Calculated properties

When the reaction NMe2* + H* → HNMe2 (ligand's removal by adsorbed hydrogen; following HNMe2 → NMe2* + H*) on Pt(111) clean surface (1.07 nm² cell) is calculated with RPBE//r2SCAN+rVV10 (remark: not checked against measurements; its electronic state is in doubt), the ΔE<sub>rxn</sub> (separated products) is -0.49 eV, the reaction energy to the adsorbed products, before desorption is -0.92 eV and the product desorption energy is 0.43 eV.
When substitutional Er on the B site in zincblende boron phosphide (in the growth that favours it most, with chemical potentials relative to the elements of -2.96 eV for Er and -0.26 eV for B) is calculated with r2SCAN with HSE06 band edges (remark: not converged with the cell's size; the defect may not keep this charge in a larger cell; the guest's 4f shell is frozen; not checked against measurements), the defect formation energy at the valence band maximum (q = -1) is 10.70 eV.
We ran rev-vdW-DF2 on substitutional Ag replacing one Ti atom at a depth of 0.2 Å beneath the TiN(100) surface (Ag relaxes off the site) (remark: this method missed its lab check on pure metals) and found that its substitution energy E<sub>sub</sub> (Ag on the Ti site, elemental solid reference states) is 4.77 eV and its segregation energy ΔE<sub>seg</sub> referenced to a like site 4.2 Å beneath the surface (negative values favour this site) is -2.13 eV.
When an In atom (neighbours O at 2.03, 2.06, 2.07 and 2.08 Å; nearest metal In at 3.36 Å; 5.95 Å from the defect) at an O vacancy holding one H (charge 0; as H on metal; the missing O was bonded to 2 Ga and 1 Zn; nearest metals Ga at 1.8 Å, Ga at 1.8 Å, In at 3.0 Å, Zn at 3.1 Å and Zn at 4.0 Å) in low-density a-InGaZnO<sub>4</sub> (ρ = 5.24 g/cm³) is calculated with DFT-r2SCAN (remark: a learned potential made the glass; this form is never the stable one in HSE06), the s-orbital spin population in the atom's PAW sphere is 0.002 electrons, the atomic p spin population (PAW sphere) is 0.001 electrons and the l = 2 spin population in the atom's PAW augmentation sphere is 0.000 electrons.
We ran DFT-PBEsol on monolayer α-In<sub>2</sub>Se<sub>3</sub>-type Al<sub>2</sub>S<sub>2</sub>Se whose planes run S, Al, Se, Al, S from the bottom (relaxed from a polar start, fourfold metal below and sixfold above) (remark: not checked against measurements; another form is lower than the polar one) and found that its lattice parameter is 3.601 Å, its thickness t between the top and bottom planes of atoms is 6.03 Å, its height of the central anion layer above the metals' mean position is 0.347 Å, its out-of-plane 2D polarization (positive upward) is -17.52 pC/m and its electrostatic potential difference (top vacuum minus bottom vacuum) is -1.979 V.
We ran RPBE ΔSCF on r2SCAN+rVV10 geometries on an Al atom (bonded to 4 Cl) of intact adsorbed Al2Cl6 on clean Cu(111) surface (coverage 1.14 per nm²) (remark: its lab check passed, but had no case like this; partly dissociated, with a bond stretched by over 18%; its calibration, in a metal, may not carry over; at best metastable, as a reacted form is lower) and found that its Al 2p3/2 core-level binding energy (CLBE, Fermi-level reference, aligned to one measured peak) is 75.19 eV.
When Y,F-codoped polar orthorhombic Hf<sub>0.5</sub>Zr<sub>0.5</sub>O<sub>2</sub> (Pca2₁) with Y on 12.5% of cation sites and F on 6.25% of anion sites (stress-free, one quasi-random Hf14Zr14Y4O60F4 cell, uniform polarization reversal through the tetragonal structure) is calculated with HSE06 on r2SCAN+rVV10 geometries (remark: not checked against measurements; the tetragonal structure is distorted), the polarization reversal barrier is 42.7 meV per formula unit.
When the ligand redistribution AlF<sub>3</sub>(g) + Ga(CH<sub>3</sub>)<sub>3</sub>(g) → Al(CH<sub>3</sub>)F<sub>2</sub>(g) + Ga(CH<sub>3</sub>)<sub>2</sub>F(g) is calculated with collision-limit rate theory on PBE0-D3(BJ)//ωB97X-D3(BJ) (remark: not checked against measurements; no saddle was found, and the real rate may be far lower; the pair may be trapped as a complex), the log10 of an upper bound on the high-pressure-limit rate coefficient in cm³ molecule⁻¹ s⁻¹ at 100 °C is -12.5, the log10 of an upper bound on the high-pressure-limit rate coefficient in cm³ molecule⁻¹ s⁻¹ at 200 °C is -11.6, the log10 of an upper bound on the high-pressure-limit rate coefficient in cm³ molecule⁻¹ s⁻¹ at 300 °C is -11.0 and the log10 of an upper bound on the high-pressure-limit rate coefficient in cm³ molecule⁻¹ s⁻¹ at 400 °C is -10.6.
When a single interstitial Ir atom in a-TiSi<sub>2</sub>O<sub>6</sub> (charge 0, mean over cells) is calculated with DFT-r2SCAN (remark: not checked against measurements; a learned potential made the glass), the overall barrier to travel 10 Å from the most stable position is 1.86 eV.
When the reaction AsH3(g) + Cl* → AsH2* + HCl(g) (exchange with a surface group; the molecule's H atom bonds to the surface group's Cl atom, and the rest of the molecule stays on the surface) at a surface Ga atom on otherwise clean GaP(110) surface (a neighbouring P bears H, 1.25 nm² cell) is calculated with rev-vdW-DF2//r2SCAN+rVV10 (remark: not checked against measurements; the barrier may be largely the molecule's release from another site), the reaction barrier with respect to the adsorbed initial state is 1.23 eV, the transition state energy E<sub>TS</sub> referenced to the non-interacting reactants is 0.42 eV, the E<sub>a</sub>,rev (from adsorbed products) is 0.02 eV and the overall ΔE‡ including the desorption step (greatest rise from any state to any that follows it) is 1.60 eV.
When H2O adsorbed on Mo(110) precovered with 1.7 C6H6 per nm² (1.75 nm² cell) is calculated with rev-vdW-DF2 (remark: this method missed its lab check on clean surfaces), the adsorption energy E<sub>ads</sub> (negative = bound) is -0.63 eV.
We ran r2SCAN+rVV10 on the etch step HBr(g) → Br (on 1 Al) + H (on 1 O) (HBr splitting its H-Br bond, starting over Al and O) on hydroxylated α-Al<sub>2</sub>O<sub>3</sub>(1-102) (4.1 nm⁻² terminal OH, 4.1 nm⁻² bridging OH) (1.22 nm² cell) (remark: charges from the smooth valence density) and found that its q<sub>Bader</sub> summed over the atoms from the gas (adsorbed product state) is -0.11 e.
When Ga on Si's site near the interface of Si3N4 on the polar faces of Al0.25Ga0.75N (4.0 Å into the amorphous Si3N4 from interface 1, the metal face, (0001), of Al0.25Ga0.75N against Si3N4, at a site bonded to 4 N) is calculated with HISS (remark: one site in one model; its rebonding leaves an atom further out short of a bond; involves a charge at which the stack's own anions bond to each other; the same calculation in HSE06 missed its lab check), the U_eff (q = 0) is -0.26 eV.
When a defect pair of substitutional Al on the Ga site and substitutional Ca on the Ga site in β-gallium(III) oxide (charge 0, spin 1/2, on the Ga site with 6 O at a mean 2.00 Å and the Ga site with 6 O at a mean 2.00 Å, about C1 symmetry, nucleus: Al with 6 O at 1.88 to 1.96 Å, part of the defect, 1.96 Å from the atom with the most spin) is calculated with DD-PBE0 on HSE06 geometries (remark: the isotropic part lacks core polarization), the a<sub>iso</sub>(²⁷Al) is -16.6 MHz and the ²⁷Al dipolar hyperfine coupling b (A<sub>∥</sub> = a<sub>iso</sub> + 2b) is 1.23 MHz.
When the reaction O-H* + CoCp2 → O-Co(C5H5)* + CpH (first ligand exchange) on hydroxylated monoclinic HfO<sub>2</sub>(-111) with 2.3 terminal and 2.3 bridging OH/nm² (1.31 nm² cell) is calculated with RPBE//r2SCAN+rVV10 (remark: r2SCAN+rVV10 missed its lab check on barriers; a higher saddle may lie on the way; a spin crossing wasn't calculated; the barrier may be largely the molecule's release from another site), the energy barrier measured from the adsorbed state is 1.59 eV, the relative energy of the transition state (zero = separated reactants) is 1.86 eV, the activation energy of the reverse reaction starting from the adsorbed products is 0.56 eV and the E<sub>a</sub>,overall incl. desorption (largest energy increase from any state to a later one) is 1.86 eV.
We ran r2SCAN+rVV10 on r2SCAN geometries on a single interstitial Ni atom in a-Y<sub>2</sub>Si<sub>2</sub>O<sub>7</sub> (charge +1, mean over cells) (remark: not checked against measurements; a learned potential made the glass) and found that its overall barrier to travel 10 Å from the most stable position is 1.57 eV.
We ran DFT-r2SCAN on an O atom (bonded to 4 In; 3.46 Å from the defect) at interstitial H (charge +1; as a hydroxyl; nearest metals Ga at 2.2 Å, In at 2.6 Å, In at 3.0 Å, Ga at 3.1 Å and In at 3.2 Å) in amorphous In-Ga oxide (In:Ga = 3:1) (remark: not checked against measurements; a learned potential made the glass; without the cell's charged background, about 0.2 eV higher per unit of positive charge; with the core hole its sign may differ) and found that its O 1s binding energy shift without final-state effects, relative to the O average in the defect-free film is 0.00 eV and its defect-induced initial-state shift in the O 1s binding energy of the same atom is 0.09 eV.
When the reaction Ru(C6H6)(chd)* → Ru(cyclo[CCHCHCHCHCH])(chd)* + H* on Al-terminated RuAl(100) precovered with 14.9 Al per nm² (1.61 nm² cell, chd: 1,3-cyclohexadiene) is calculated with rev-vdW-DF2 (remark: this method missed its lab check on clean surfaces' barriers; the layer is metastable; it binds differently on the clean surface), the change in transition-state energy from the clean surface, with both energies relative to the gas is 0.20 eV.
When N interstitial migration in zincblende gallium(III) arsenide (path: the lowest for long-range travel, charge -1) is calculated with DFT-HSE06 (remark: the same calculation in r2SCAN missed its lab check), the lowest principal value of the migration dipole tensor, P<sub>saddle</sub> − ⟨P<sub>ground</sub>⟩ with the ground state averaged over its orientations (positive when it dilates the lattice) is -3.4 eV, the intermediate principal value of the saddle-point elastic dipole tensor relative to the orientation-averaged ground state (positive = expansive) is 3.4 eV and the maximum eigenvalue of the elastic dipole difference P<sub>saddle</sub> − ⟨P<sub>gs</sub>⟩, with ⟨ ⟩ the average over orientations (positive = expansive) is 4.8 eV.
When a single F atom inserted into amorphous W<sub>2</sub>C (in one cell, at the most stable site, with nearby atoms W 2.22, W 2.22, W 2.31, W 2.49 Å away, without zero-point energy) is calculated with RPBE on rescaled r2SCAN geometries (remark: not checked against measurements; the glass itself settled at a site, which makes this unsure; a most stable site has a host atom moved to another place, and a lower one may have been missed; the search's rougher settings may have chosen the wrong site or path; a learned potential made the glass), the energy of solution per solute atom at the most favorable site with respect to gas-phase F<sub>2</sub> is -1.63 eV.
When a defect pair of substitutional As and substitutional As in diamond cubic silicon (net spin 1 μB at charge +1 and 0 μB at charge 0) is calculated with HSE06 + one-dimensional multiphonon theory (remark: it has rearranged away from the named sites; the pair isn't bound at some charges; one vibration describes it poorly; from an extrapolated curve; such values missed their lab check badly, and real capture can be far faster), the σ<sub>p</sub> (direct multiphonon, 300 K, q = 0) is 2.1e-15 cm², the σ<sub>p</sub> (direct multiphonon, 150 K, q = 0) is 3.6e-15 cm², the σ<sub>p</sub> (direct multiphonon, 450 K, q = 0) is 1.4e-15 cm², the hole capture coefficient C<sub>p</sub> at room temperature by direct multiphonon capture, initial charge state 0 is 3.2e-08 cm³/s and the thermal activation energy of σ<sub>p</sub> near 300 K, hole capture by the defect in charge state 0 is -0.03 eV.
We ran BEEF-vdW on rev-vdW-DF2 geometries on an ordered monolayer of the carboxylic acid C8H8O2 (R-COOH → RCOO* + H*, R = benzyl, H* on a surface anion) on bare (10-10) surface of GaN (3.04 molecules per nm², 1 per cell) (remark: this kind of calculation missed its lab check; such changes were mostly too negative) and found that its coating-induced work function change Δφ from the vacuum level shift under flat-band conditions is -1.08 eV.
When the reaction CH3OH* → CH3* + OH* on Rh(111) precovered with 2.5 Me-amd per nm² (1.57 nm² cell, Me-amd: N,N'-dimethylacetamidinate) is calculated with harmonic transition-state theory on rev-vdW-DF2 (remark: this method missed its lab check on clean surfaces' barriers; the barrier may be too high, as the path starts above the reactants' lowest state), the log10(k<sub>1</sub>/s⁻¹), forward step, T = 200 °C is -7.2, the log10(k<sub>1</sub>/s⁻¹), forward step, T = 300 °C is -3.8, the log10(k<sub>1</sub>/s⁻¹), forward step, T = 400 °C is -1.3, the lg(k<sub>rev</sub>/s⁻¹) at 300 °C, site-normalised, unit coverages is -4.4 and the base-10 logarithm of the reaction probability per incident gas molecule at 300 °C, if not blocked by the layer is -13.0.
We ran B3LYP-D4/C-PCM on the second intermediate in the aqueous cleavage of the Sc-O bond of Sc(OH)2(H2O)-OSi(OH)3 (a cluster model of a silicate of Sc) by HF2⁻ (3 further explicit waters, etchant at 1 mol/L, a path on which the metal first binds the new group; at this point: with the bond whole and a new group other than water on the metal) and found that its Sc-O bond distance (bond to the leaving group) is 2.093 Å.
We ran DFT-r2SCAN on a Zn atom (with a share of the trapped electrons; neighbours O at 1.96, 2.01 and 2.04 Å; nearest metal Ga at 2.54 Å; 2.29 Å from the defect) at interstitial H (charge -1; as a hydroxyl; nearest metals Zn at 2.3 Å, Ga at 2.3 Å, Ga at 2.4 Å, Ga at 2.7 Å and Ga at 3.0 Å) in amorphous gallium zinc oxide with an atomic Ga:Zn ratio of 5:1 (remark: not checked against measurements; a learned potential made the glass; metals trap two of the electrons; includes a lasting rearrangement of the glass; without the cell's charged background, about 0.2 eV higher per unit of positive charge; with the core hole its sign may differ) and found that its Zn 1s binding energy shift without final-state effects, relative to the Zn average in the defect-free film is 0.40 eV and its defect-induced initial-state shift in the Zn 1s binding energy of the same atom is 0.47 eV.
When the reaction O-SnMe(NMe2)2* + H2O → O-SnMe(NMe2)(OH)* + HNMe2 (co-reactant's ligand exchange; following O-H* + SnMe(NMe2)3 → O-SnMe(NMe2)2* + HNMe2; the grafted Sn is bonded to one O and one OH of the surface) on hydroxylated rutile-phase SnO<sub>2</sub>(110) bearing 4.7 terminal and 4.7 bridging OH groups per nm² (1.29 nm² cell) is calculated with r2SCAN+rVV10 (remark: sensitive to the slab's thickness), the zero-point vibrational contribution to ΔE<sub>ads</sub> in the pre-reaction state is 0.10 eV and the ΔZPE of reaction (separated reactants → separated products) is 0.13 eV.
We ran binary-encounter-Bethe (BEB) theory on G0W0 levels//ωB97X-D3(BJ) on gaseous SiMe2(nPr) (name: dimethyl(propyl)silicon) (remark: not checked against measurements) and found that its total EI cross section (8 eV) is 0.111 Å², its total EI cross section (10 eV) is 0.488 Å², its total EI cross section (12 eV) is 1.12 Å², its total EI cross section (15 eV) is 3.13 Å², its total EI cross section (20 eV) is 7.78 Å² and its total EI cross section (30 eV) is 14.1 Å².
We ran PBE0-D3(BJ)//ωB97X-D3(BJ) on the gas-phase ion-pair formation e⁻ + TiCl3(NMe2) → TiCl3⁻ + NMe2⁺ (rearranged) + e⁻ (remark: not checked against measurements) and found that its thermochemical threshold at 0 K is 6.84 eV.
We ran DFT-HSE06 on an O vacancy near the interface of amorphous Y2O3 on amorphous SiO2 (1.3 Å into the amorphous Y2O3 from interface 1, at a site bonded to 4 Y) (remark: one site in one model; this method missed its lab check) and found that its isotropic 89Y hyperfine splitting constant of the atom bearing the most spin density, in the +1 charge state is -35.4 MHz.
When an O monovacancy close to the am-Al<sub>2</sub>O<sub>3</sub>/beta-Ga<sub>2</sub>O<sub>3</sub>(-201) heterointerface (3.1 Å into the amorphous Al2O3 from interface 1, at a site bonded to 3 Al) is calculated with DFT-HSE06 (remark: one site in one model; a lower structure may be missing; this method missed its lab check), the U_eff (q = +1) is -0.87 eV.
We ran PBEsol + non-self-consistent spin-orbit coupling on rescaled r2SCAN geometries on a freestanding 0.73-nm-thick (100)-oriented thin film of PtAl in #198 (6 atomic layers, both faces Al/Pt-terminated and cut 0.92 Å above the next Al/Pt layer, with 4.2 F atoms/nm² adsorbed in an ordered layer on the top face, 300 K, current along the more conductive in-plane <100> axis) (remark: not checked against measurements) and found that its ballistic conductance per unit width G/W is 3.37 G₀/nm, its ballistic conductance per unit cross-sectional area is 0.357 ×10¹⁵ S/m², its (G<sub>bal</sub>/A)/(G<sub>bal</sub>/A)_bulk is 1.81, its conductivity relative to bulk at the same constant relaxation time is 1.66 and its ballistic conductance normalized to the clean-film value in the same crystallographic direction is 0.821.
When a V_O filled by one H in amorphous In-W-O, In:W = 5:1 (mean over sites) is calculated with DD-PBE0 (remark: a learned potential made the glass; not checked against measurements), the ΔE<sub>fill</sub> per H from H<sub>2</sub> gas, empty vacancy q = 0, filled vacancy q = +1, E<sub>F</sub> at CBM (negative = energetically favourable) is 0.00 eV.